First-principles data

- reaction Ru(tmm)(CO)3* → Ru(CO)3* + tmm* on Ru(0001) precovered with 10.1 H per nm², 1.59 nm² cell, tmm: trimethylenemethane: optB88-vdW//rev-vdW-DF2 (remark: the same calculation in rev-vdW-DF2 missed its lab check on clean surfaces' barriers; the search may have missed a lower arrangement of the layer; DFT didn't follow the whole path; the clean surface's value is doubtful) change in apparent activation energy relative to the clean surface, both measured from the gas phase 0.68 eV
- the reaction O2* → 2 O* on Ir(111) precovered with 1.9 acac per nm², 1.61 nm² cell, acac: acetylacetonate: r²SCAN+rVV10//rev-vdW-DF2 (remark: the same calculation in rev-vdW-DF2 missed its lab check on clean surfaces' barriers; the barrier may be too high, as the path starts above the reactants' lowest state; the clean surface's cell may differ in width) change in apparent activation energy relative to the clean surface, both measured from the gas phase -0.06 eV
- reaction Ni(acac)2* → Ni(CH3C(O)CC(CH3)O)(acac)* + H* on Al/Ni-terminated NiAl(110) precovered with 21.9 Ni per nm², 1.64 nm² cell, acac: acetylacetonate: rev-vdW-DF2 (remark: this method missed its lab check on clean surfaces' barriers; the surface itself rearranges; the program warned about an electronic state; it binds differently on the clean surface) change in apparent activation energy relative to the clean surface, both measured from the gas phase -1.85 eV
- MoOCl(ads) → MoCl(ads) + O(ads) on Mo(110) at an O precoverage of 10.7 nm⁻², simulation cell of 1.12 nm² in the surface plane: r²SCAN+rVV10//rev-vdW-DF2 (remark: the same calculation in rev-vdW-DF2 missed its lab check on clean surfaces' barriers; the layer has a lower arrangement that the search missed; the barrier may be too high, as the path starts above the reactants' lowest state; the saddle has no imaginary mode on a rigid slab; the layer rearranges into a higher form than its reference, and a lower one may exist) change in apparent activation energy relative to the clean surface, both measured from the gas phase 2.31 eV